Calculated properties

With DFT-r2SCAN, we obtain for ordered MgSe0.5S0.5 (#156) a slope of Eg versus pressure of 85.0 meV/GPa, a computed bandgap volume deformation potential αV of -4.60 eV, a computed direct band gap deformation potential ∂Eg,dir/∂ln V of -4.60 eV and a bulk modulus under hydrostatic loading of 54.1 GPa. With DFT-r2SCAN, we obtain for Cu2NiS8Sn3 (#166) a slope of Eg versus pressure of -3.8 meV/GPa, a computed bandgap volume deformation potential αV of 0.32 eV, a computed direct band gap deformation potential ∂Eg,dir/∂ln V of 0.28 eV, a log-log slope of magnetic moment versus volume of 0.08 and a bulk modulus under hydrostatic loading of 82.5 GPa. With DFT-r2SCAN, we obtain for BaF22Ru2Xe5 (#69) a slope of Eg versus pressure of -44.8 meV/GPa, a computed bandgap volume deformation potential αV of 0.79 eV, a computed direct band gap deformation potential ∂Eg,dir/∂ln V of 2.83 eV, a log-log slope of magnetic moment versus volume of 0.00 and a bulk modulus under hydrostatic loading of 17.7 GPa. With DFT-r2SCAN, we obtain for BaMnNd2S5 (#140) (remark: 4f levels left out; 4f moments left out) a slope of Eg versus pressure of -43.4 meV/GPa, a computed bandgap volume deformation potential αV of 2.74 eV, a computed direct band gap deformation potential ∂Eg,dir/∂ln V of 1.86 eV, a log-log slope of magnetic moment versus volume of 0.09 and a bulk modulus under hydrostatic loading of 63.1 GPa. With r2SCAN+U, we obtain for Ag2CuCoO4 (P2/m) a slope of Eg versus pressure of -3.5 meV/GPa, a computed bandgap volume deformation potential αV of 0.58 eV, a computed direct band gap deformation potential ∂Eg,dir/∂ln V of -0.06 eV, a log-log slope of magnetic moment versus volume of 0.20 and a bulk modulus under hydrostatic loading of 165 GPa. With DFT-r2SCAN, we obtain for Ga2O4Sr (#14) a slope of Eg versus pressure of 27.9 meV/GPa, a computed bandgap volume deformation potential αV of -2.47 eV, a computed direct band gap deformation potential ∂Eg,dir/∂ln V of -2.47 eV and a bulk modulus under hydrostatic loading of 88.7 GPa. Calculations on C10H5FN2 (#2) with r2SCAN+rVV10 yield a slope of Eg versus pressure of -171 meV/GPa, a computed bandgap volume deformation potential αV of 1.99 eV, a computed direct band gap deformation potential ∂Eg,dir/∂ln V of 1.99 eV and a bulk modulus under hydrostatic loading of 11.7 GPa. Calculations on Ba4O9Ta2 (#165) with DFT-r2SCAN yield a slope of Eg versus pressure of 40.2 meV/GPa, a computed bandgap volume deformation potential αV of -3.14 eV and a bulk modulus under hydrostatic loading of 78.0 GPa. Calculations on BaBeAsH (P4/nmm) with DFT-r2SCAN yield a slope of Eg versus pressure of -3.3 meV/GPa, a computed bandgap volume deformation potential αV of 0.17 eV, a computed direct band gap deformation potential ∂Eg,dir/∂ln V of 0.07 eV and a bulk modulus under hydrostatic loading of 52.5 GPa. With DFT-r2SCAN, we obtain for LiLaO2 (P21/c) a slope of Eg versus pressure of -7.6 meV/GPa, a computed bandgap volume deformation potential αV of 0.78 eV, a computed direct band gap deformation potential ∂Eg,dir/∂ln V of 0.44 eV and a bulk modulus under hydrostatic loading of 103 GPa. Calculations on AlMnS4Sc (#74) with DFT-r2SCAN yield a slope of Eg versus pressure of -33.9 meV/GPa, a computed bandgap volume deformation potential αV of 2.90 eV, a computed direct band gap deformation potential ∂Eg,dir/∂ln V of 2.90 eV, a log-log slope of magnetic moment versus volume of 0.15 and a bulk modulus under hydrostatic loading of 85.4 GPa. With r2SCAN+rVV10, we obtain for H6O16S4Zn (#14) a slope of Eg versus pressure of 59.6 meV/GPa, a computed bandgap volume deformation potential αV of -1.28 eV, a computed direct band gap deformation potential ∂Eg,dir/∂ln V of -2.05 eV and a bulk modulus under hydrostatic loading of 21.5 GPa. With r2SCAN+U, we obtain for CoNaO6Sr3 (#167) a slope of Eg versus pressure of -4.7 meV/GPa, a computed bandgap volume deformation potential αV of 0.49 eV, a computed direct band gap deformation potential ∂Eg,dir/∂ln V of 0.18 eV, a log-log slope of magnetic moment versus volume of 0.60 and a bulk modulus under hydrostatic loading of 103 GPa. Calculations on ZnInGaTeSe3 (P1) with r2SCAN+rVV10 yield a slope of Eg versus pressure of 57.2 meV/GPa, a computed bandgap volume deformation potential αV of -2.24 eV, a computed direct band gap deformation potential ∂Eg,dir/∂ln V of -2.24 eV and a bulk modulus under hydrostatic loading of 39.2 GPa. Calculations on S6Sc3Y (#11) with DFT-r2SCAN yield a slope of Eg versus pressure of -26.6 meV/GPa, a computed bandgap volume deformation potential αV of 2.16 eV, a computed direct band gap deformation potential ∂Eg,dir/∂ln V of 2.16 eV and a bulk modulus under hydrostatic loading of 81.1 GPa. With DFT-r2SCAN, we obtain for popovite (As2Cu5O10) a slope of Eg versus pressure of -17.6 meV/GPa, a computed bandgap volume deformation potential αV of 1.32 eV, a computed direct band gap deformation potential ∂Eg,dir/∂ln V of 0.49 eV, a log-log slope of magnetic moment versus volume of 0.08 and a bulk modulus under hydrostatic loading of 74.8 GPa. With r2SCAN+U, we obtain for F6MnRb4 (#167) a slope of Eg versus pressure of 105 meV/GPa, a computed bandgap volume deformation potential αV of -3.23 eV, a computed direct band gap deformation potential ∂Eg,dir/∂ln V of -3.16 eV, a log-log slope of magnetic moment versus volume of 0.00 and a bulk modulus under hydrostatic loading of 30.7 GPa. With DFT-r2SCAN, we obtain for O7P2Pd2 (#12) a slope of Eg versus pressure of 3.4 meV/GPa, a computed bandgap volume deformation potential αV of -0.15 eV, a computed direct band gap deformation potential ∂Eg,dir/∂ln V of 0.01 eV and a bulk modulus under hydrostatic loading of 45.1 GPa. Calculations on C30H22N8O2 (P-1) with r2SCAN+rVV10 yield a slope of Eg versus pressure of -71.3 meV/GPa, a computed bandgap volume deformation potential αV of 0.83 eV, a computed direct band gap deformation potential ∂Eg,dir/∂ln V of 1.29 eV and a bulk modulus under hydrostatic loading of 11.7 GPa. Calculations on MgCrO4·5H2O (#2) with r2SCAN+rVV10 yield a slope of Eg versus pressure of -17.1 meV/GPa, a computed bandgap volume deformation potential αV of 0.61 eV, a computed direct band gap deformation potential ∂Eg,dir/∂ln V of 0.35 eV and a bulk modulus under hydrostatic loading of 35.5 GPa. Calculations on Ba2O6WY (#84) with r2SCAN+U yield a slope of Eg versus pressure of -12.3 meV/GPa, a computed bandgap volume deformation potential αV of 1.79 eV, a log-log slope of magnetic moment versus volume of 0.16 and a bulk modulus under hydrostatic loading of 146 GPa. With r2SCAN+U, we obtain for TaV2MoO6 (R3) a slope of Eg versus pressure of -8.6 meV/GPa, a computed bandgap volume deformation potential αV of 1.57 eV, a computed direct band gap deformation potential ∂Eg,dir/∂ln V of 1.46 eV, a log-log slope of magnetic moment versus volume of 0.49 and a bulk modulus under hydrostatic loading of 183 GPa. Calculations on S3SnSr (#62) with DFT-r2SCAN yield a slope of Eg versus pressure of -16.3 meV/GPa, a computed bandgap volume deformation potential αV of 0.90 eV and a bulk modulus under hydrostatic loading of 55.4 GPa. With r2SCAN+U, we obtain for B4Fe3LaO12 (#155) a slope of Eg versus pressure of 18.0 meV/GPa, a computed bandgap volume deformation potential αV of -2.97 eV, a computed direct band gap deformation potential ∂Eg,dir/∂ln V of -3.09 eV, a log-log slope of magnetic moment versus volume of 0.04 and a bulk modulus under hydrostatic loading of 165 GPa.